DFT results

Zn2CdS2Se (space group R3m) by DFT (LDA) → theoretical max. energy gap near EF 0.758 eV, theoretical energy gap between occupied and unoccupied states 0.758 eV
Ti2ZrHfN4 (space group P4mm), substitutional Nb on the Ti site (Nb(Ti)) (site 2 of 2), site fraction 1/8 by DFT-PBEsol → ΔE_sub 1.23 eV
Sr2FeO3Br (space group P4/nmm), sheet, 1 layer by HSE06+D3(BJ) → net magnetic moment μ 0.71 μB per atom
GaSc2YC (space group P4/mmm) by DFT (r2SCAN) → elastic tensor component C33 225.6 GPa, elastic tensor component C44 71.12 GPa, polycrystalline Poisson's ratio ν (Hill average) 0.170, aggregate compressional wave velocity VP 6.864 km s⁻¹, transverse elastic wave velocity in the polycrystal 4.328 km s⁻¹, Debye temperature from elastic constants 526.6 K
RhCaSi (space group P4/nmm), substitutional As on the Si site (As(Si)), site fraction 1/8 by BEEF-vdW → density of states within about 0.4 eV of the Fermi energy 0.539 states/eV per atom
(10-10)-oriented Ga4CuNi2Y surface (space group R-3m), 4.7 Å thick by DFT-PBEsol (remark: doubtful: the cells may differ in a second way, such as a distortion that only some of them made, so their differences needn't come from the stated change) → γ_surf 1.25 J m⁻²
Sc3CuZn3Si2 (space group P-62m), (10-10) surface, 5.5 Å film by PET-OMat-S (machine-learned potential) → γ_surf 1.54 J m⁻²
(11-20)-oriented Ag2CaS2 surface (space group P-3m1), 4.1 Å thick by hybrid DFT (HSE06) → mean nearest-neighbour distance 2.552 Å, film thickness measured between the outermost atomic centers 2.202 Å, minimum nearest-neighbour distance 2.511 Å